crystal & system & functional & remark & result \\
\hline
a-SiO2 surface at a coverage of 4.1 OH/nm² & band of the O-C stretch of CH2 bonded to C and O (mixed with the C-C stretch of CH3 bonded to C; one mode per cell) at the reacting site after the step O-H* + SiMe3(OEt) → O-SiMe2(OEt)* + CH4, 1.5 nm² supercell & DFT-PBEsol & not checked against measurements; one small patch, and a learned potential made the glass; the product may have lower forms; rough, from few k-points & per-cell infrared absorption intensity summed over x and y in the surface plane 320 km/mol \\
bare Ru(0001) & band of the rock of CH3 bonded to Ru and Si (mixed with the rock of CH3 bonded to Si; the 3rd highest in wavenumber of 3 such; 3 modes per cell) at the reacting site after the step SiHMe3 → SiMe3* + H*, 1.0 nm² cell & rev-vdW-DF2 & not checked against measurements; the product may have lower forms & IR intensity per cell from the dynamic dipole normal to the surface 6.2 km/mol \\
β-Si3N4(0001) with 6.0 NH2/nm² and 6.0 NH/nm² & band of the rock of NH2 bonded to Si (4 modes per cell) at the reacting site before the step Ru(chd)(CO)3 → Ru(chd)(CO)2* + CO (chd = 1,3-cyclohexadiene), 1.5 nm² supercell & r2SCAN+rVV10 & not checked against measurements; less sure, as it couples to atoms that were held & IR intensity per cell from the dynamic dipole normal to the surface 7.4 km/mol \\
hydroxylated m-HfO2(001) surface at a bridging OH coverage of 7.6 nm⁻² & band of the antisymmetric Hf-O stretch of O bonded to three Hf (mixed with the skeletal bend at Hf bonded to three Cl and three O; the lower in wavenumber of 2 such; one mode per cell) at the reacting site before the step O-H* + O-HfCl3* → (O)2HfCl2* + HCl (earlier: HfCl4 binds at O-H and loses Cl as HCl; one surface proton had also moved), 1.1 nm² supercell & rev-vdW-DF2 & not checked against measurements; less sure, as it couples to atoms that were held & IR intensity per cell from the dynamic dipole normal to the surface 15 km/mol \\
(111) surface of MgO, hydroxylated with 13.1 bridging OH per nm² & band of the symmetric N-C stretch of CH3 bonded to N (3 modes per cell) at the reacting site after the step O-H* + Hf(NMe2)4 → O-Hf(NMe2)3* + HNMe2, 0.9 nm² supercell & DFT-PBEsol & not checked against measurements; the product may have lower forms; rough, from few k-points & per-cell infrared absorption intensity summed over x and y in the surface plane 490 km/mol \\
iridium(111) carrying a quarter monolayer of oxygen in fcc hollows, (2×2) & band of the C-C stretch of CH bonded to two C and Ru (mixed with the bend of CH bonded to two C and Ru; the higher in wavenumber of 2 such; 4 modes per cell) at the reacting site after the step RuCp2 → C10H9Ru* + H* (RuCp2 dissociates at a C-H bond of a ring), 1.0 nm² supercell & rev-vdW-DF2 & not checked against measurements; the product may have lower forms & IR intensity per cell from the dynamic dipole normal to the surface 3.3 km/mol \\
clean Si(001)-2×1 & band of the antisymmetric Si-H stretch of SiH2 bonded to Cl and Ge (one mode per cell) at the reacting site after the step SiH3Cl(g) → SiH2Cl* + H* (at neighbouring atoms of two dimers in one row (bare Si and bare Ge)), 2.4 nm² cell & rev-vdW-DF2 & not checked against measurements; the product may have lower forms & IR intensity per cell from the dynamic dipole normal to the surface 0.2 km/mol \\
a-InGaZnO4 surface at a coverage of 6.9 OH/nm² & band of the Si-H stretch of SiH3 bonded to O (the highest in wavenumber of 3 such; one mode per cell) at the reacting site before the step O-H* + O-SiH3* → (O)2SiH2* + H2 (earlier: SiH3(NiPr2) binds at O-H and loses NiPr2 as HNiPr2), 1.2 nm² supercell & DFT-PBEsol & not checked against measurements; one small patch, and a learned potential made the glass & IR intensity per cell from the dynamic dipole normal to the surface 43 km/mol \\
hydroxylated α-Al2O3(0001) surface with 15.3 bridging OH groups per nm² & band of the symmetric C-H stretch of CH3 bonded to C (one mode per cell) at the reacting site after the step O-H* + Si(nPr)Cl3 → O-Si(nPr)Cl2* + HCl, 1.4 nm² supercell & rev-vdW-DF2 & not checked against measurements; the product may have lower forms & IR intensity per cell from the dynamic dipole normal to the surface 1.8 km/mol \\
clean (110) surface of molybdenum & band of the Mo-C stretch of C bonded to three Mo and O (one mode per cell) at the reacting site after the step CoCp(CO)2 → Co(C5H5)(CO)* + CO*, 1.1 nm² supercell & r2SCAN+rVV10 & not checked against measurements; the product may have lower forms & IR intensity per cell from the dynamic dipole normal to the surface 0.3 km/mol \\
adsorbate-free Ge(001)-(2x1) & band of the wag of SiH2 bonded to Ge and Si (mixed with the twist of SiH2 bonded to Ge and Si; rock of SiH3 bonded to Si; one mode per cell) at the reacting site after the step Si2H6(g) → Si2H5* + H* (at neighbouring atoms of two dimers in one row (bare Ge and bare Ge)), 2.6 nm² supercell & DFT-PBEsol & not checked against measurements; the product may have lower forms & IR intensity per cell from the dynamic dipole normal to the surface 17 km/mol \\